Computed values

Q: What does SevenNet-0 (machine-learned potential) give for neutral interstitial vanadium in Au12Pd3V (P4/mmm) (32-atom supercell, elemental reference states)?
A: The energy of formation is 1.78 eV.

Task: estimate the PBEsol result for a neutral interstitial He atom (He_i) in FeTl2LiF6 (Fm-3m) (30-atom supercell, elemental reference states).
Answer: energy of formation 1.10 eV

Task: estimate the PBEsol result for a neutral vacant Nb site (Vac_Nb) in WNbGe2Si2 (P4mm) (24-atom supercell, elemental reference states).
Answer: energy of formation 4.13 eV

Q: What does r2SCAN+SOC give for a neutral vacant Ir site (Vac_Ir) (13-fold site) in Ir6Ti2B (P4/mmm) (36-atom supercell, elemental reference states) (remark: doubtful: it includes the strain energy of another functional's geometry)?
A: The energy of formation is 1.16 eV.

Task: estimate the r2SCAN+D3(BJ)-ATM result for a neutral vacant Pd site (Vac_Pd) (site 1 of 4) in In2CuPd9 (P4/mmm) (24-atom supercell, elemental reference states).
Answer: energy of formation 1.19 eV

Q: What does optB88-vdW give for a neutral Pt vacancy in PtCu (I41/amd) (32-atom cell, Pt-rich) (remark: doubtful: it includes the strain energy of another functional's geometry)?
A: The energy of formation is 0.94 eV.

Q: What does LDA give for a neutral As-on-In antisite (As_In) (next to 1 As and 3 Sb) in Al5In2As6Sb (Cm) (42-atom supercell, elemental reference states) (remark: doubtful: it includes the strain energy of another functional's geometry)?
A: The energy of formation is 0.73 eV.

Task: estimate the SevenNet-l3i5 (machine-learned potential) result for a neutral vacant Ti site (Vac_Ti) in Mo7Ti (P4/mmm) (supercell of 32 atoms, under molybdenum-rich conditions).
Answer: energy of formation 3.07 eV

Task: estimate the r2SCAN result for a neutral La vacancy in La2Pt2Pd4B (I4/mmm) (36-atom cell, from the pure elements).
Answer: energy of formation 3.36 eV

Task: estimate the LAK result for a neutral Sb-on-As antisite (Sb_As) (site 4 of 5) in ordered AlP0.125As0.625Sb0.25 (Pm) (48-atom supercell, elemental reference states) (remark: doubtful: it includes the strain energy of another functional's geometry).
Answer: energy of formation 1.02 eV

Q: What does PBEsol give for a neutral vacant Ir site (Vac_Ir) in Pt4IrMg5 (P4/mmm) (40-atom supercell, elemental reference states)?
A: The energy of formation is 0.39 eV.

Q: What does r2SCAN give for a neutral interstitial Li atom (Li_i) in GaIn6Sb7 (P1) (28-atom supercell, elemental reference states) (remark: doubtful: it includes the strain energy of another functional's geometry)?
A: The energy of formation is -0.29 eV.

Q: What does r2SCAN+SOC give for a neutral interstitial N atom (N_i) in Ni6LaGe4 (P-6m2) (33-atom supercell, elemental reference states) (remark: doubtful: it includes the strain energy of another functional's geometry)?
A: The energy of formation is 1.46 eV.

Q: What does PBEsol give for a neutral Ti-on-Sc antisite (Ti_Sc) in Ti2ScLiO6 (Pmc2_1) (40-atom supercell, elemental reference states)?
A: The energy of formation is 2.19 eV.

Task: estimate the LDA result for a neutral P-on-Pt antisite (P_Pt) in Pt2BaP2 (I4/mmm) (25-atom supercell, elemental reference states) (remark: doubtful: it includes the strain energy of another functional's geometry).
Answer: energy of formation 0.21 eV

Q: What does r2SCAN give for a neutral vacant Mo site (Vac_Mo) in MoW2N3 (P1) (36-atom supercell, elemental reference states)?
A: The energy of formation is -2.29 eV.